Computed values

DFT-PBEsol run on ordered BaS0.25Se0.75 (space group R-3m, rhombohedral) finished: Debye temperature derived from elastic moduli = 221.9 K
AM05 run on Sr6Pb2SO (space group Fm-3m, cubic) finished: Debye temperature derived from elastic moduli = 235.9 K
DFT-PBEsol run on ordered Rb0.5K0.5CaP (space group P4mm, tetragonal) finished: Debye temperature derived from elastic moduli = 232.0 K
DFT-PBEsol run on InNbO4 (indium niobate) (space group Cmmm, orthorhombic) finished: Debye temperature derived from elastic moduli = 512.7 K
DFT-PBEsol run on Sc2SnN3 (space group Immm, orthorhombic) finished: Debye temperature derived from elastic moduli = 577.0 K
DFT (LDA) run on ordered Cd0.75Zn0.25Se (space group Cm, monoclinic) finished: Debye temperature derived from elastic moduli = 203.6 K
DFT-PBEsol run on MgBeZnSe3 (space group P3m1, trigonal) finished: Debye temperature derived from elastic moduli = 283.4 K
PET-OMAD-S (machine-learned potential) run on PdAl2 (space group P-62m, hexagonal) finished: Debye temperature derived from elastic moduli = 418.9 K
DFT-PBEsol run on AuAg4 (space group Immm) finished: Debye temperature derived from elastic moduli = 221.0 K
DFT-PBEsol run on MgTiPtZn (space group F-43m, cubic) finished: Debye temperature derived from elastic moduli = 325.7 K
DFT-PBEsol run on ordered Cd0.125Hg0.125Zn0.75Te (space group P3m1, trigonal) finished: Debye temperature derived from elastic moduli = 197.0 K
DFT-PBEsol run on RbCuS (space group P6_3/mmc, hexagonal) finished: Debye temperature derived from elastic moduli = 294.8 K
DFT-PBEsol run on CdSbAs (space group P3m1, trigonal) finished: Debye temperature derived from elastic moduli = 210.2 K
DFT-HSE06 run on Ta4C3Si (space group Pmm2, orthorhombic) finished: Debye temperature derived from elastic moduli = 399.9 K
DFT-HSE06 run on Mg2ScGe (space group P4/mmm, tetragonal) finished: Debye temperature derived from elastic moduli = 466.9 K
DFT-PBEsol run on Be2CdZnSe4 (space group P3m1) finished: Debye temperature derived from elastic moduli = 287.8 K
PET-OMAD-S (machine-learned potential) run on Ga2AlP2N (space group Cm, monoclinic) finished: Debye temperature derived from elastic moduli = 480.5 K
DFT-PBEsol run on SrIn2Se4 (space group I422, tetragonal) finished: Debye temperature derived from elastic moduli = 198.6 K
WC run on KAlS2 (space group R-3m, rhombohedral) finished: Debye temperature derived from elastic moduli = 442.3 K
DFT-r2SCAN run on monoclinic gallium(III) selenide finished: Debye temperature derived from elastic moduli = 241.6 K
DFT-PBEsol run on TiSi2C3 (space group P3m1, trigonal) finished: Debye temperature derived from elastic moduli = 720.1 K
DFT-PBEsol run on Cs5H3F2 (space group C2/m, monoclinic) finished: Debye temperature derived from elastic moduli = 158.0 K
DFT-PBEsol run on BaLi4As2 (space group R-3m, rhombohedral) finished: Debye temperature derived from elastic moduli = 342.3 K
PET-OMat-S (machine-learned potential) run on Mn2FeOsSi8 (space group I4/mmm, tetragonal) finished: Debye temperature derived from elastic moduli = 559.3 K
DFT-PBEsol run on ordered BeCdS1.5Se0.5 (space group P3m1, trigonal) finished: Debye temperature derived from elastic moduli = 307.2 K
DFT-PBEsol run on LaGeNO2 (space group Imma) finished: Debye temperature derived from elastic moduli = 525.9 K
DFT-PBEsol run on Sr2AuSb (space group Amm2, orthorhombic) finished: Debye temperature derived from elastic moduli = 187.0 K
DFT-PBEsol run on SiO2 (space group C2221), at 2 GPa finished: Debye temperature derived from elastic moduli = 436.3 K; vs experiment: SiO2 (hexagonal, P3121) at ambient pressure: Debye temperature = 602 K (from elastic constants, from elastic data)
DFT-PBEsol run on Sr2PdSe (space group R-3m, rhombohedral) finished: Debye temperature derived from elastic moduli = 223.4 K
HSE12s run on ZrIr2Ni (space group P4/mmm) finished: Debye temperature derived from elastic moduli = 408.0 K
DFT-r2SCAN run on Ce2Fe3CoP4 (space group C222) finished: Debye temperature derived from elastic moduli = 488.0 K
DFT-PBEsol run on CdSnBr6 (space group R-3, rhombohedral) finished: Debye temperature derived from elastic moduli = 165.4 K